Simulation summary

Q: What does DFT (r2SCAN) give for Sc2Pd9Ag (P4/mmm, tetragonal)?
A: The unscreened Drude plasma frequency ħω_p is 4.01 eV, the minimum unscreened plasma energy over polarizations is 3.46 eV, the first (lowest) plasmon energy is 8.64 eV, the percentage of solar radiation absorbed by an opaque slab is 41 %, the visible light transmittance of a 10 nm film is 16 % and the width of the photon-energy range with hyperbolic dispersion is 0.00 eV.

Q: What does DFT (r2SCAN) give for NiPdPt4 (P4/mmm)?
A: The unscreened Drude plasma frequency ħω_p is 6.94 eV, the minimum unscreened plasma energy over polarizations is 6.24 eV, the Q_LSP (−ε′/ε″) at 633 nm is 0.92, the percentage of solar radiation absorbed by an opaque slab is 23 %, the visible light transmittance of a 10 nm film is 20 % and the width of the photon-energy range with hyperbolic dispersion is 0.00 eV.

Q: What does DFT (r2SCAN) give for Y2Pd9Zn (P4/mmm, tetragonal)?
A: The unscreened Drude plasma frequency ħω_p is 3.48 eV, the minimum unscreened plasma energy over polarizations is 2.58 eV, the first (lowest) plasmon energy is 9.51 eV, the percentage of solar radiation absorbed by an opaque slab is 45 %, the visible light transmittance of a 10 nm film is 20 % and the width of the photon-energy range with hyperbolic dispersion is 0.00 eV.

Q: What does r2SCAN+rVV10 give for Sr2LaSe3 (P-3m1, trigonal)?
A: The unscreened Drude plasma frequency ħω_p is 2.79 eV, the minimum unscreened plasma energy over polarizations is 1.28 eV, the first (lowest) plasmon energy is 1.37 eV, the threshold photon energy ħω_ib for interband absorption is 0.71 eV, the transparency window width above the plasmon energy is 0.15 eV and the percentage of solar radiation absorbed by an opaque slab is 72 %.

Q: What does r2SCAN+rVV10 give for Nb2PtS6 (C2/m)?
A: The unscreened Drude plasma frequency ħω_p is 2.21 eV, the minimum unscreened plasma energy over polarizations is 0.21 eV, the first (lowest) plasmon energy is 21.95 eV, the percentage of solar radiation absorbed by an opaque slab is 66 %, the visible light transmittance of a 10 nm film is 45 % and the width of the photon-energy range with hyperbolic dispersion is 0.63 eV.

Task: estimate the DFT (r2SCAN) result for ordered RuGa0.25Al0.75 (Pmmm, orthorhombic).
Answer: unscreened Drude plasma frequency ħω_p 6.97 eV, minimum unscreened plasma energy over polarizations 6.36 eV, first (lowest) plasmon energy 2.15 eV, transparency window width above the plasmon energy 0.00 eV, Q_LSP (−ε′/ε″) at 633 nm 1.2 and percentage of solar radiation absorbed by an opaque slab 31 %

Task: estimate the r2SCAN+rVV10 result for Pd2PtTe6 (C2/m, monoclinic).
Answer: unscreened Drude plasma frequency ħω_p 3.43 eV, minimum unscreened plasma energy over polarizations 2.96 eV, first (lowest) plasmon energy 3.84 eV, transparency window width above the plasmon energy 0.00 eV, Q_LSP (−ε′/ε″) at 633 nm 0.00 and percentage of solar radiation absorbed by an opaque slab 45 %

Task: estimate the DFT (r2SCAN) result for Ca2PtZn2 (C2/c, monoclinic).
Answer: unscreened Drude plasma frequency ħω_p 3.27 eV, minimum unscreened plasma energy over polarizations 2.94 eV, first (lowest) plasmon energy 11.36 eV, Q_LSP (−ε′/ε″) at 633 nm 0.97, percentage of solar radiation absorbed by an opaque slab 35 % and visible light transmittance of a 10 nm film 42 %

Task: estimate the DFT (r2SCAN) result for CoNiZnGe (F-43m).
Answer: unscreened Drude plasma frequency ħω_p 6.14 eV, first (lowest) plasmon energy 18.74 eV, percentage of solar radiation absorbed by an opaque slab 44 %, visible light transmittance of a 10 nm film 29 % and ⟨ε2^inter⟩ (800–2500 nm) 9.7

Q: What does DFT (r2SCAN) give for AgAu6Zn5 (Cmmm)?
A: The unscreened Drude plasma frequency ħω_p is 8.44 eV, the minimum unscreened plasma energy over polarizations is 8.01 eV, the Q_LSP (−ε′/ε″) at 633 nm is 2.3, the percentage of solar radiation absorbed by an opaque slab is 17 %, the visible light transmittance of a 10 nm film is 36 % and the width of the photon-energy range with hyperbolic dispersion is 0.00 eV.

Task: estimate the DFT (r2SCAN) result for ScHfGe (P4/nmm, tetragonal).
Answer: unscreened Drude plasma frequency ħω_p 3.05 eV, minimum unscreened plasma energy over polarizations 1.70 eV, first (lowest) plasmon energy 16.53 eV, percentage of solar radiation absorbed by an opaque slab 49 %, visible light transmittance of a 10 nm film 22 % and width of the photon-energy range with hyperbolic dispersion 0.00 eV

Q: What does DFT (r2SCAN) give for SmPtSi (I4_1md, tetragonal)?
A: The unscreened Drude plasma frequency ħω_p is 3.91 eV, the minimum unscreened plasma energy over polarizations is 3.67 eV, the first (lowest) plasmon energy is 15.17 eV, the Q_LSP (−ε′/ε″) at 633 nm is 0.35, the percentage of solar radiation absorbed by an opaque slab is 44 % and the visible light transmittance of a 10 nm film is 42 %.

Task: estimate the DFT (r2SCAN) result for La2GaAl2 (C2/m, monoclinic).
Answer: unscreened Drude plasma frequency ħω_p 2.38 eV, minimum unscreened plasma energy over polarizations 2.17 eV, first (lowest) plasmon energy 12.42 eV, percentage of solar radiation absorbed by an opaque slab 46 %, visible light transmittance of a 10 nm film 24 % and width of the photon-energy range with hyperbolic dispersion 0.00 eV

Q: What does DFT (r2SCAN) give for CaAg9Sn2 (R-3m, rhombohedral)?
A: The unscreened Drude plasma frequency ħω_p is 4.59 eV, the minimum unscreened plasma energy over polarizations is 4.39 eV, the first (lowest) plasmon energy is 8.46 eV, the Q_LSP (−ε′/ε″) at 633 nm is 1.5, the percentage of solar radiation absorbed by an opaque slab is 25 % and the visible light transmittance of a 10 nm film is 33 %.

Q: What does r2SCAN+rVV10 give for CaNi (R-3m)?
A: The unscreened Drude plasma frequency ħω_p is 3.73 eV, the minimum unscreened plasma energy over polarizations is 3.53 eV, the Q_LSP (−ε′/ε″) at 633 nm is 0.08, the percentage of solar radiation absorbed by an opaque slab is 45 %, the visible light transmittance of a 10 nm film is 37 % and the ⟨ε2^inter⟩ (800–2500 nm) is 21.

Q: What does DFT (r2SCAN) give for Mg3PdZn (C2/m, monoclinic)?
A: The unscreened Drude plasma frequency ħω_p is 6.79 eV, the minimum unscreened plasma energy over polarizations is 6.49 eV, the first (lowest) plasmon energy is 11.76 eV, the Q_LSP (−ε′/ε″) at 633 nm is 0.98, the percentage of solar radiation absorbed by an opaque slab is 23 % and the visible light transmittance of a 10 nm film is 21 %.

Q: What does DFT (r2SCAN) give for Zr2InAl2 (P4/mbm, tetragonal)?
A: The unscreened Drude plasma frequency ħω_p is 2.84 eV, the minimum unscreened plasma energy over polarizations is 2.63 eV, the first (lowest) plasmon energy is 14.86 eV, the percentage of solar radiation absorbed by an opaque slab is 47 %, the visible light transmittance of a 10 nm film is 23 % and the width of the photon-energy range with hyperbolic dispersion is 0.00 eV.

Task: estimate the DFT (r2SCAN) result for Sr2Ca3Mg4 (P-3m1, trigonal).
Answer: unscreened Drude plasma frequency ħω_p 4.09 eV, minimum unscreened plasma energy over polarizations 3.97 eV, first (lowest) plasmon energy 9.13 eV, Q_LSP (−ε′/ε″) at 633 nm 1.0, percentage of solar radiation absorbed by an opaque slab 29 % and visible light transmittance of a 10 nm film 49 %

Task: estimate the DFT (r2SCAN) result for HfTaZn4 (F-43m, cubic).
Answer: unscreened Drude plasma frequency ħω_p 2.87 eV, first (lowest) plasmon energy 15.45 eV, Q_LSP (−ε′/ε″) at 633 nm 0.04, percentage of solar radiation absorbed by an opaque slab 44 %, visible light transmittance of a 10 nm film 29 % and ⟨ε2^inter⟩ (800–2500 nm) 42

Q: What does DFT (r2SCAN) give for MgAu2In (Fm-3m, cubic)?
A: The unscreened Drude plasma frequency ħω_p is 8.36 eV, the first (lowest) plasmon energy is 10.91 eV, the Q_LSP (−ε′/ε″) at 633 nm is 1.5, the percentage of solar radiation absorbed by an opaque slab is 18 %, the visible light transmittance of a 10 nm film is 19 % and the ⟨ε2^inter⟩ (800–2500 nm) is 37.

Task: estimate the DFT (r2SCAN) result for Zr5Si2Se2 (Cmce, orthorhombic).
Answer: unscreened Drude plasma frequency ħω_p 1.60 eV, minimum unscreened plasma energy over polarizations 1.43 eV, first (lowest) plasmon energy 18.62 eV, Q_LSP (−ε′/ε″) at 633 nm 0.01, percentage of solar radiation absorbed by an opaque slab 45 % and visible light transmittance of a 10 nm film 29 %

Task: estimate the DFT (r2SCAN) result for DyMnGe (Pnma).
Answer: unscreened Drude plasma frequency ħω_p 1.91 eV, minimum unscreened plasma energy over polarizations 1.80 eV, first (lowest) plasmon energy 15.68 eV, percentage of solar radiation absorbed by an opaque slab 52 %, visible light transmittance of a 10 nm film 28 % and width of the photon-energy range with hyperbolic dispersion 0.00 eV

Q: What does DFT (r2SCAN) give for MgAgAu2Zn (P2_1/m, monoclinic)?
A: The unscreened Drude plasma frequency ħω_p is 6.67 eV, the minimum unscreened plasma energy over polarizations is 5.86 eV, the Q_LSP (−ε′/ε″) at 633 nm is 1.4, the percentage of solar radiation absorbed by an opaque slab is 20 %, the visible light transmittance of a 10 nm film is 29 % and the width of the photon-energy range with hyperbolic dispersion is 0.00 eV.

Task: estimate the DFT (r2SCAN) result for TaCrB2 (Amm2).
Answer: unscreened Drude plasma frequency ħω_p 4.93 eV, minimum unscreened plasma energy over polarizations 4.33 eV, first (lowest) plasmon energy 23.65 eV, percentage of solar radiation absorbed by an opaque slab 44 %, visible light transmittance of a 10 nm film 24 % and width of the photon-energy range with hyperbolic dispersion 0.00 eV

Q: What does DFT (r2SCAN) give for CoNi (R-3m)?
A: The unscreened Drude plasma frequency ħω_p is 7.06 eV, the minimum unscreened plasma energy over polarizations is 6.58 eV, the first (lowest) plasmon energy is 11.82 eV, the Q_LSP (−ε′/ε″) at 633 nm is 0.55, the percentage of solar radiation absorbed by an opaque slab is 27 % and the visible light transmittance of a 10 nm film is 19 %.

Q: What does DFT (r2SCAN) give for LaMgCu2Al (I-4m2, tetragonal)?
A: The unscreened Drude plasma frequency ħω_p is 4.98 eV, the minimum unscreened plasma energy over polarizations is 4.32 eV, the first (lowest) plasmon energy is 12.30 eV, the Q_LSP (−ε′/ε″) at 633 nm is 0.42, the percentage of solar radiation absorbed by an opaque slab is 33 % and the visible light transmittance of a 10 nm film is 30 %.

Q: What does DFT (r2SCAN) give for RhIrP (F-43m, cubic)?
A: The unscreened Drude plasma frequency ħω_p is 7.40 eV, the first (lowest) plasmon energy is 22.04 eV, the percentage of solar radiation absorbed by an opaque slab is 38 %, the visible light transmittance of a 10 nm film is 29 % and the ⟨ε2^inter⟩ (800–2500 nm) is 12.

Q: What does DFT (r2SCAN) give for Y2CuAgGa2 (P3m1, trigonal)?
A: The unscreened Drude plasma frequency ħω_p is 3.74 eV, the minimum unscreened plasma energy over polarizations is 3.47 eV, the first (lowest) plasmon energy is 7.66 eV, the Q_LSP (−ε′/ε″) at 633 nm is 0.44, the percentage of solar radiation absorbed by an opaque slab is 42 % and the visible light transmittance of a 10 nm film is 35 %.

Task: estimate the DFT (r2SCAN) result for Y3ZrPd12 (P4/mmm, tetragonal).
Answer: unscreened Drude plasma frequency ħω_p 3.98 eV, first (lowest) plasmon energy 9.43 eV, percentage of solar radiation absorbed by an opaque slab 49 %, visible light transmittance of a 10 nm film 14 %, width of the photon-energy range with hyperbolic dispersion 0.00 eV and ⟨ε2^inter⟩ (800–2500 nm) 6.3

Q: What does DFT (r2SCAN) give for Ba2Pd6ZnSn (C2/m, monoclinic)?
A: The unscreened Drude plasma frequency ħω_p is 3.08 eV, the minimum unscreened plasma energy over polarizations is 2.58 eV, the first (lowest) plasmon energy is 8.68 eV, the percentage of solar radiation absorbed by an opaque slab is 47 %, the visible light transmittance of a 10 nm film is 25 % and the width of the photon-energy range with hyperbolic dispersion is 0.00 eV.

Task: estimate the DFT (r2SCAN) result for Hf4AlC2P (P-6m2, hexagonal).
Answer: unscreened Drude plasma frequency ħω_p 3.95 eV, minimum unscreened plasma energy over polarizations 1.61 eV, first (lowest) plasmon energy 19.52 eV, percentage of solar radiation absorbed by an opaque slab 51 %, visible light transmittance of a 10 nm film 30 % and width of the photon-energy range with hyperbolic dispersion 0.00 eV

Task: estimate the r2SCAN+rVV10 result for Y3ScTe4 (Cmmm, orthorhombic).
Answer: unscreened Drude plasma frequency ħω_p 5.21 eV, first (lowest) plasmon energy 16.10 eV, Q_LSP (−ε′/ε″) at 633 nm 0.69, percentage of solar radiation absorbed by an opaque slab 44 %, visible light transmittance of a 10 nm film 78 % and width of the photon-energy range with hyperbolic dispersion 0.00 eV